DFT results

When a sulfur vacancy (VS) in KTbS2 (space group R-3m) is calculated with DFT-HSE06 (remark: further charges may be stable; 4f levels left out), the charge-state transition level (+2/+1) referenced to the VBM is 2.00 eV, the charge-state transition level (+2/+1) under the CBM is 1.20 eV, the charge-state transition level (+1/0) referenced to the VBM is 2.86 eV and the charge-state transition level (+1/0) under the CBM is 0.34 eV. When a gallium vacancy (VGa) in ZnGaON (space group Pca21) is calculated with r2SCAN with HSE06 band edges (remark: further charges may be stable), the FWHM at room temperature of the luminescence from electron capture by a centre of charge +3 is 0.55 eV. We ran r2SCAN with HSE06 band edges on an yttrium-on-gallium antisite defect (YGa) in perovskite YGaO3 (space group Pnma) (growth conditions giving the lowest defect formation energy) and found that its formation energy with the Fermi level at midgap is 1.54 eV. We ran DFT-r2SCAN on the tungsten-aluminum pair (WHf–AlHf) in HZO (space group Pc) (chemically ordered alloy) (remark: some electrons of Al_Hf–W_Hf(-4) may be the host's own; Al_Hf–W_Hf(-4) may not be converged) and found that its metastable charge-state transition level (-3/-4) referenced to the VBM is 4.28 eV. When MgZn3Se4 (space group P-43m) is calculated with r2SCAN with HSE06 band edges, the p-type doping limit above the VBM is -0.14 eV and the depth of the n-type pinning level below E_C is -0.17 eV. We ran DFT-r2SCAN on the C15 erbium dialuminide (110) surface (terminated by Al over ErAl) and found that its electron work function is 4.4 eV. We ran r2SCAN with HSE06 band edges on lithium on the beryllium site (LiBe) in Be2TeS (space group I-42d) (remark: further charges may be stable) and found that its charge-state transition level (0/-1) referenced to the VBM is 0.74 eV and its charge-state transition level (0/-1) under the CBM is 2.25 eV. When lithium on the zinc site (LiZn) in LaYZn2As2O2 (space group P4mm) is calculated with DD-RSH-CAM, the charge-state transition level (0/-1) referenced to the VBM is 0.01 eV and the charge-state transition level (0/-1) under the CBM is 1.77 eV. We ran DFT-r2SCAN on the (010) surface of LaYO2(O2) (space group Cm) (ending in LaYO2(O2) over LaYO2(O2)) and found that its Δz of surface La (positive away from the slab center) is 0.02 angstrom and its Δz of surface Y (positive away from the slab center) is -0.30 angstrom. When Sr6PdP (space group C2/m) is calculated with r2SCAN+rVV10, the exfoliation energy is 50.3 meV/Å², the exfoliation energy E_exf is 337 meV atom⁻¹, the density of states D(E_F) of the free-standing layer is 1.11 per eV per atom, the Φ_monolayer is 2.55 eV and the layer thickness between outermost atomic planes is 3.88 angstrom. We ran DFT-r2SCAN on the hydrogen-hydrogen pair (H_i–H_i) in zircon-type ZrSiO4 and found that its binding energy of the complex (energy released on pairing) for H_i (q = +1) + H_i (q = +1) → (H_i–H_i) (q = +2) is -0.22 eV, its binding energy of the complex (energy released on pairing) for H_i (q = -1) + H_i (q = +1) → (H_i–H_i) (q = 0) is 1.61 eV and its binding energy of the complex (energy released on pairing) for H_i (q = -1) + H_i (q = -1) → (H_i–H_i) (q = -2) is -0.23 eV. When the vacancy-calcium pair (VGa–CaGa) in beta-gallium oxide (space group C2/m) is calculated with PBE0 (remark: Ca_Ga–v_Ga(-4) may not be converged; Ca_Ga–v_Ga can rearrange into a lower defect; v_Ga can rearrange into a lower defect), the binding energy of the complex (energy released on pairing) for Ca_Ga (q = -1) + V_Ga (q = -3) → (Ca_Ga–V_Ga) (q = -4) is -0.61 eV. We ran DFT-HSE06 on the C6H12N2NiO6 (001) surface (space group P21) (terminated by H over OH2 (out of CONH3), C (out of CH), COH, H (out of CH), CNH (out of CONH3) and O, from the bulk band edges) and found that its E_vac − E_CBM is 1.4 eV. When lead on the bismuth site (PbBi) in Bi6Ti3TeO18 (space group P1) (Wyckoff 1a (0, 0, 0), at the chemical potential limit that most favors the defect) is calculated with r2SCAN with HSE06 band edges (remark: further charges may be stable), the formation energy with the Fermi level at midgap is 0.35 eV. When the CuHg2BS4 (102) surface (space group I-4) (terminated by S over CuHg2BS, from the bulk band edges) is calculated with DFT-HSE06, the ionization potential (IP) is 6.0 eV. We ran DFT-r2SCAN on the alpha-lanthanum (10-12) surface (terminated by La over 2 La) and found that its direction-averaged surface stress (tensile positive) is 0.5 N/m. When a rubidium vacancy (VRb) in Rb2ThF6 (space group P-62m) is calculated with DFT-HSE06 (remark: further charges may be stable), the charge-state transition level (0/-1) referenced to the VBM is 1.14 eV and the charge-state transition level (0/-1) under the CBM is 7.59 eV. We ran DFT-HSE06 on the germanium-germanium pair (GeSi–GeSi) in alpha-quartz silica and found that its binding energy of the complex (energy released on pairing) for E_F at the VBM is 0.01 eV, its binding energy of the complex (energy released on pairing) for E_F at midgap is 0.01 eV and its binding energy of the complex (energy released on pairing) for neutral defects is 0.01 eV. When Cl on O's site in LiCuO (space group I4/mmm) is calculated with r2SCAN with HSE06 band edges, the charge-state transition level (+1/0) referenced to the VBM is 1.19 eV, the charge-state transition level (+1/0) under the CBM is 1.11 eV, the charge-state transition level (0/-1) referenced to the VBM is 1.79 eV and the charge-state transition level (0/-1) under the CBM is 0.50 eV. We ran r2SCAN with HSE06 band edges on erbium on the strontium site (ErSr) in strontium selenite (space group P21/m) and found that its 0–0 transition energy for hole capture starting from charge state 0 is 3.44 eV, its reorganization energy for hole capture by the q = 0 defect is 2.12 eV, its mean phonon energy E_ph for capture of a hole by the 0 charge state is 41 meV, its HR factor S, lower limit (h⁺ capture, charge state 0) is 51.7, its classical hole capture barrier (q = 0) is 0.21 eV and its emission peak energy for radiative hole capture in charge state 0 is 1.32 eV. When As on Zr's site in ZrO2 (space group Pca21) (in the growth that favours it most) is calculated with r2SCAN with HSE06 band edges, the E_f(q = +1, E_F = E_VBM) is -1.03 eV, the E_f(q = 0, E_F = E_VBM) is 1.82 eV and the E_f(q = -1, E_F = E_VBM) is 3.92 eV. We ran r2SCAN with HSE06 band edges on chlorine on the oxygen site (ClO) in Gd2S3-type yttrium oxide (direct coordinates 0.03 0.25 0.39, Wyckoff symbol 4c) and found that its charge-state transition level (+1/0) referenced to the VBM is 4.26 eV and its charge-state transition level (+1/0) under the CBM is 0.02 eV. We ran r2SCAN+rVV10 on NiTeS (space group P3m1) and found that its computed bandgap is 0.0 eV. When nitrogen on the oxygen site (N_O) in Ta9VO25 (space group I-4) (8g site at (0.06, 0.43, 0.49)) is calculated with DFT-HSE06 (remark: further charges may be stable), the charge-state transition level (+3/-1) referenced to the VBM is 1.99 eV and the charge-state transition level (+3/-1) under the CBM is 2.05 eV. When a gallium-on-selenium antisite defect (GaSe) in calcium selenogallate (space group I422) (growth conditions giving the lowest defect formation energy) is calculated with r2SCAN+rVV10 with HSE06 band edges (remark: further charges may be stable), the E_f(q = +3, E_F = E_VBM) is 0.23 eV, the E_f(q = +2, E_F = E_VBM) is 0.89 eV, the E_f(q = +1, E_F = E_VBM) is 1.62 eV, the E_f(q = 0, E_F = E_VBM) is 3.19 eV, the E_f(q = -1, E_F = E_VBM) is 4.94 eV and the E_f(q = -2, E_F = E_VBM) is 7.59 eV. We ran r2SCAN+rVV10 with HSE06 band edges on O on Sb's site in CdAlSbTe (space group R3m) (in the growth that favours it most) and found that its formation energy with the Fermi level at midgap is 3.17 eV. We ran r2SCAN with HSE06 band edges on the aluminum self-interstitial (Al_i) in Sr3Al2P4 (space group C2/c) and found that its number of unpaired electrons in the +3 charge state is 0.00, its number of unpaired electrons in the +2 charge state is 1, its number of unpaired electrons in the +1 charge state is 0.00, its number of unpaired electrons in the 0 charge state is 1 and its number of unpaired electrons in the -1 charge state is 0.00. When an antimony-on-tin antisite defect (SbSn) in Ga4SnSb2Se (space group I-42m) (growth conditions giving the lowest defect formation energy) is calculated with r2SCAN+rVV10 with HSE06 band edges, the formation energy with the Fermi level at midgap is 0.17 eV. When the zirconium-carbon pair (ZrAl–CN) in wurtzite aluminum nitride is calculated with DFT-HSE06, the binding energy of the complex (energy released on pairing) for C_N (q = +1) + Zr_Al (q = +1) + h⁺ → (C_N–Zr_Al) (q = +3) is -0.23 eV, the binding energy of the complex (energy released on pairing) for C_N (q = 0) + Zr_Al (q = +1) → (C_N–Zr_Al) (q = +1) is 0.41 eV, the binding energy of the complex (energy released on pairing) for C_N (q = -1) + Zr_Al (q = +1) → (C_N–Zr_Al) (q = 0) is 0.96 eV and the binding energy of the complex (energy released on pairing) for C_N (q = -1) + Zr_Al (q = 0) → (C_N–Zr_Al) (q = -1) is 0.05 eV. When a random mixed crystal of TiCu0.75Ni0.25Si (space group Pnma) is calculated with DFT-r2SCAN, the mean separation between nearest-neighbor nickel and silicon atoms is 2.31 angstrom and the mean separation between nearest-neighbor copper and silicon atoms is 2.35 angstrom. When Cu17In2 (space group R-3m) is calculated with DFT-r2SCAN, the volume per atom is 13 Å3/atom. We ran r2SCAN+rVV10 with HSE06 band edges on bromine on the sulfur site (BrS) in platinum disulfide (space group R-3m) and found that its 0–0 transition energy for hole capture starting from charge state 0 is 1.16 eV, its reorganization energy for hole capture by the q = 0 defect is 0.39 eV, its mean phonon energy E_ph for capture of a hole by the 0 charge state is 26 meV, its HR factor S, lower limit (h⁺ capture, charge state 0) is 14.8, its classical hole capture barrier (q = 0) is 0.38 eV and its emission peak energy for radiative hole capture in charge state 0 is 0.77 eV.